DFT results

At the DFT (r2SCAN) level, SrLaRh (Cmcm, orthorhombic) shows a near-Fermi-level density of states (DOS, window half-width ≈ 0.4 eV) of 0.708 states/eV per atom.
At the r2SCANh level, LiNbO3-type ZnGeO3 (R3c, rhombohedral) shows a 50th-percentile optical transition energy of 11.48 eV.
At the DFT (r2SCAN) level, YNiPtB2C (Cmme) (1 + 1 superlattice) shows a near-Fermi-level density of states (DOS, window half-width ≈ 0.4 eV) of 0.358 states/eV per atom.
According to SOGGA, La2AuZnSiGe (P3m1, trigonal) ((2+2) SL) has a near-Fermi-level density of states (DOS, window half-width ≈ 0.4 eV) of 0.649 states/eV per atom.
At the r2SCAN-L level, ScCu2Ga3 (P6/mmm) shows a near-Fermi-level density of states (DOS, window half-width ≈ 0.4 eV) of 0.306 states/eV per atom.
According to DFT (r2SCAN), monoclinic MgWO4 (remark: doubtful) has a reciprocal of the direction-averaged inverse hole effective mass of 3.671 m0.
At the PET-OMat-S (machine-learned potential) level, ordered Si0.5Ge0.5S2 (I-4, tetragonal) ((1+1) SL) shows a Debye temperature from elastic constants of 278.9 K.
At the DFT-PBEsol level, K2AlRhSeS3 (Cm, monoclinic) ((1+1) SL) shows an average electron effective mass of 0.52 m0.